| formula | space group | case | functional | remark | result |
|---|---|---|---|---|---|
| amorphous InGaZnO4 with a low mass density of 5.53 g cm⁻³ | - | O atom (bonded to 2 In and 2 Zn; 3.21 Å from the defect) at an O vacancy (charge 0; the missing O was bonded to 1 In, 1 Ga and 1 Zn; nearest metals Ga at 1.6 Å, In at 1.8 Å, Zn at 1.9 Å, Zn at 3.1 Å and Zn at 3.1 Å) | r2SCAN | not checked against measurements; a learned potential made the glass; includes a lasting rearrangement of the glass; with the core hole its sign may differ | initial-state O 1s binding-energy shift (relative to its element's mean in the defect-free film) -0.05 eV; initial-state O 1s binding-energy shift (relative to the same atom without the defect) -0.24 eV |
| monoclinic HfO2 | P21/c | Sn on Hf's site next to a vacancy of O, on the O site with 3 Hf neighbours at a mean 2.08 Å, net spin 0 μB at charge +2 and 1 μB at charge +1, in a metastable form at charge +1 | r2SCAN | one charge is never the lowest (negative U); such barriers missed their lab check, and real ones can be far lower | classical capture barrier from the configuration-coordinate curves (electron capture at charge +2) 0.11 eV; Marcus capture barrier (electron capture at charge +2) 0.05 eV |
| (101) face of alpha-cristobalite SiO2 carrying 4.9 hydroxyls per square nanometre as single silanols | - | C atom (in C8H19N2OW; bonded to N and 3 C; one of 2 alike) of the adsorbed product of the step O-W(NtBu)2(NMe2)* + H2O → O-W(NtBu)2(OH)* + HNMe2 (earlier: W(NtBu)2(NMe2)2 binds at O-H and loses NMe2 as HNMe2), coverage 0.61 per nm² | r2SCAN+rVV10 | the product may have lower forms | bond length C-N 1.44 Å; bond length C-C 1.53 Å; height above the adsorbate-free surface's top heavy atom 2.7 Å |
| bare Ru(0001) | - | RuO4 adsorbed on a full inhibitor layer of butylphosphonic acid (bound by BuPO3H2 → PC4H10O3* + ½ H2; 5.7 per nm²), less one molecule per cell,, 1.57 nm² cell | transition-state theory on rev-vdW-DF2//r2SCAN+rVV10 | not checked against measurements; it binds more strongly between the inhibitors; the adsorbed precursor is ionized, so this holds only at about one per cell; the reference layer relaxed to a lower form; with estimated vibrations | Arrhenius activation energy of molecular desorption (250 °C) 1.19 eV; log10 of the rate constant of molecular desorption in s⁻¹ (150 °C) 1.2; log10 of the rate constant of molecular desorption in s⁻¹ (250 °C) 3.9; log10 of the rate constant of molecular desorption in s⁻¹ (350 °C) 5.8 |
| Si at the Cu/TaN coincidence phase boundary, (111) plane of Cu against the N-terminated (0001) plane of WC-type TaN | - | substituting for Cu 2.9 Å from the interface plane, one solute atom per 0.66 nm², matched at 4:3 surface cells, rotated by 30°, TaN strained by -0.6% and -0.6% | r2SCAN | not checked against measurements; an idealized interface, with no sites tried inside the TaN | segregation energy from a substitutional site in bulk Cu (negative if bound) 0.00 eV |
| interstitial H near the interface of SiO2 on Si(110) | - | 5.2 Å into the amorphous SiO2 from interface 2, bonded to 1 O at charge +1, bonded to 1 Si at charge -1 | HSE06 | one site in one model; a lower state of another sort isn't counted; its depth differs with its charge; this method missed its lab check | effective correlation energy U (charge 0) -1.33 eV |
| Si(100)-(2×1):Cl with one Cl on each dimer atom | - | etch step (*Ge)(*Si)(*SiCl)SiCl → the surface without it + SiCl2(g) (SiCl2 leaving, with its neighbour's Cl; Ge in place of one of the site's Si neighbours), 1.18 nm² cell | r2SCAN+rVV10 | this method missed its lab check on desorption; for the first to leave a perfect terrace | reaction energy (to the separated products) 5.42 eV; desorption energy of the gaseous product 0.60 eV |
| elementary step CHCHCHCHCHC* → CHCHCH* + CHCHC* on TiN(100) with mixed N/Ti termination | - | - | RPBE//rev-vdW-DF2 | the saddle has no imaginary mode on a rigid slab | activation barrier from the adsorbed reactant 2.12 eV |
| gas-phase dissociative electron attachment e⁻ + GaMe2(NHMe) → GaMe(NHMe)⁻ + CH3 | - | - | r2SCAN-D4//ωB97X-D3(BJ) | not checked against measurements | thermochemical threshold energy at 0 K 1.89 eV |
| alpha-Al2O3 (0001) bearing 15.3 bridging OH per nm², with 5.1 OH per nm² replaced by Br | - | 1.37 nm² cell | r2SCAN+rVV10 | a rebuilt layer, which a real surface needn't reach; from a provisional projection | mean ICOHP of the intact back bonds to O before the modification (surface Al bonded to 1 Br of the added atoms) -4.85 eV; mean ICOHP of the intact back bonds to O after the modification (surface Al bonded to 1 Br of the added atoms) -5.30 eV |
| the reaction Al(CH2CHCH2)(C2H5)* → Al(C2H5)* + CH2CHCH2* on Al/Ni-terminated NiAl(110) | - | - | harmonic transition-state theory on RPBE//rev-vdW-DF2 | no saddle was found on the path | log10 of the forward rate constant in s⁻¹ (200 °C) 7.9; log10 of the forward rate constant in s⁻¹ (300 °C) 8.8; log10 of the forward rate constant in s⁻¹ (400 °C) 9.4; log10 of the backward rate constant in s⁻¹ (300 °C, per site at unit coverages) 9.4 |
| vapor-phase oxidative addition (OA) step PtCl2(CO) + CH3CH2I → Pt(C2H5)Cl2I(CO) | - | - | ωB97X-D3(BJ) | - | C-I distance (broken bond, in the product) 3.42 Å; C-I Mayer bond order (broken bond, in the product) 0.06; Pt-C distance (new bond in the product) 2.09 Å; Pt-C Mayer bond order (new bond in the product) 0.82; Pt-I distance (new bond in the product) 2.58 Å; Pt-I Mayer bond order (new bond in the product) 0.80 |
| Cu2O | No. 224 | substitutional hydrogen on the oxygen site | G₀W₀@r2SCAN + r2SCAN relaxation energies | spin-orbit coupling matters here, and is left out; the carriers probably lie mostly on the host's atoms; a doubtful quasiparticle; not converged with the cell's size; not checked against measurements | transition level above valence band (0/-1) 1.36 eV |
| bare TiN(100) surface relative to an amorphous Si3N4 surface with NH2 and NH densities of 4.3 and 4.3 nm⁻² | - | initial uptake of tricarbonyl(trimethylenemethane)ruthenium after the inhibitor N,N-dimethylaniline (100 Pa; a full layer wherever it stays), precursor at 10 Pa | transition-state theory on rev-vdW-DF2//r2SCAN+rVV10 (no better than guessing on published processes) | this method missed its lab check on sticking probabilities; first steps on ideal surfaces, not a film's selectivity; one patch of a glass that a learned potential made; the limits are for a further step that takes 1 s or no time; the slab has a lower form; this approach missed its lab check on selectivity | lower limit of log10 of the uptake rate on TiN(100) over that on Si3N4 (150 °C) 3.8; lower limit of log10 of the uptake rate on TiN(100) over that on Si3N4 (250 °C) 0.6; lower limit of log10 of the uptake rate on TiN(100) over that on Si3N4 (350 °C) -1.6; upper limit of log10 of the uptake rate on TiN(100) over that on Si3N4 (150 °C) 13.7; upper limit of log10 of the uptake rate on TiN(100) over that on Si3N4 (250 °C) 12.0; upper limit of log10 of the uptake rate on TiN(100) over that on Si3N4 (350 °C) 9.7 |
| RuCp2 adsorbed on GaN(0001), with OH on three in four of the top Ga atoms and H2O on the rest | - | coverage 0.95 per nm², intact | HSE06-D3//r2SCAN+rVV10 | not checked against measurements; the slab has an unscreened polarization field; the surface is metastable, as it has a lower form | adsorption energy (negative if bound) -0.61 eV |
| bare molybdenum(110) | - | (diisopropylamino)silane adsorbed on a full inhibitor layer of aniline (bound by aniline → C6H6N* + ½ H2; 2.6 per nm²), 1.54 nm² cell | rev-vdW-DF2//r2SCAN+rVV10 | not checked against measurements | molecular adsorption energy (negative if bound) -0.53 eV |
| diamond-cubic Ge | - | copper on a lattice site, at the measured lattice, charge -3, atom: Cu with 4 Ge at 2.28 Å, part of the defect | r2SCAN ΔSCF | such values missed their lab check, which had only other elements; one k-point can split like atoms by about 0.3 eV | core-level Cu 2p binding-energy shift (relative to interstitial Cu at charge +1) -1.53 eV; initial-state part of the Cu 2p shift (relative to interstitial Cu at charge +1) -0.72 eV; final-state (screening) part of the Cu 2p shift (relative to interstitial Cu at charge +1) -0.81 eV |